DFT results

Within r2SCAN meta-GGA, Zr3V on amorphous SiO2 (remark: a learned potential made the glass; the effective work function missed its lab check) is found to have an unrelaxed W_sep of 2.486 J m-2.
tetragonal BaFeAgP (P4/nmm, no. 129) was studied in r²SCAN + SOC, where its orbital moment μ_L of Fe with magnetisation parallel to [1 −1 0] equals 0.064 Bohr magnetons and its orbital moment μ_L of Fe with magnetisation parallel to [110] equals 0.062 Bohr magnetons.
An iron-for-hafnium substitution in monoclinic Bi6HfO8(PO4)2 (C2, no. 5) (under the most favorable growth conditions for the defect) was studied in r²SCAN with HSE06 band edges (remark: further charges may be stable), where its formation energy with the Fermi level at midgap equals -0.21 eV.
Nb on Ti's site in Ba4Ti3O10 (Fmm2) (site 4a at 0 0 0.49, in the growth that favours it most) was studied in r²SCAN with HSE06 band edges (remark: further charges may be stable), where its formation energy with the Fermi level at midgap equals -1.38 eV.
monoclinic Mn2VSe6 (C2/m, no. 12) was studied in r²SCAN + SOC, where its magnetocrystalline anisotropy coefficient equals 0.27 MJ/m³, its magnetic anisotropy energy (MAE) equals 0.11 meV per magnetic atom, its μ₀H_a equals 1.6 T, its magnetic hardness parameter √(K/(μ₀M_s²)) equals 1.36 and its upper bound on (BH)_max equals 37 kJ/m³.
monoclinic Co3Ni2Pd2 (C2/m, no. 12) was studied in r²SCAN + SOC, where its magnetocrystalline anisotropy coefficient equals 0.38 MJ/m³, its magnetic anisotropy energy (MAE) equals 0.040 meV per magnetic atom, its μ₀H_a equals 0.86 T, its magnetic hardness parameter √(K/(μ₀M_s²)) equals 0.62 and its upper bound on (BH)_max equals 241 kJ/m³.
A tellurium vacancy in monoclinic Cu2HgSiTe2S2 (C2, no. 5) was studied in HSE06 hybrid DFT, where its (0/-) defect level above the top of the valence band equals 0.83 eV and its (0/-) defect level below the bottom of the conduction band equals 0.18 eV.
α-GeTe (R3m, no. 160) was studied in r²SCAN+rVV10, where its √⟨u²⟩ per Cartesian component for Ge at 298 K equals 0.116 Å and its √⟨u²⟩ per Cartesian component for Te at 298 K equals 0.103 Å.
Nb on Ti's site in Mg6TiO8 (Fm-3m) (in the growth that favours it most) was studied in r²SCAN with HSE06 band edges (remark: further charges may be stable), where its E_form at the VBM (q = +1) equals -2.95 eV and its E_form at the VBM (q = 0) equals 1.58 eV.
BaSrAuIn (Amm2) was studied in r2SCAN meta-GGA, where its Au-site V_zz equals 33.6 ×10²¹ V/m², its EFG asymmetry (Au) equals 0.78, its unsigned quadrupole coupling constant (QCC) of Au equals 445 MHz and its highest nuclear quadrupole resonance frequency of gold equals 244 MHz.
Within r2SCAN meta-GGA, a neutral tantalum vacancy in orthorhombic TaPt2 (Cmcm, no. 63) (Ta-rich conditions) (remark: ends as Pt on Ta's site beside a vacancy of Pt) is found to have an E_form of 3.94 eV.
monoclinic PtAuSn6 (C2/m, no. 12) was studied in r2SCAN meta-GGA, where its Pt-site V_zz equals 6.35 ×10²¹ V/m², its EFG asymmetry (Pt) equals 0.14, its Au-site V_zz equals 6.62 ×10²¹ V/m², its EFG asymmetry (Au) equals 0.26, its unsigned quadrupole coupling constant (QCC) of Au equals 87.6 MHz and its highest nuclear quadrupole resonance frequency of gold equals 44.3 MHz.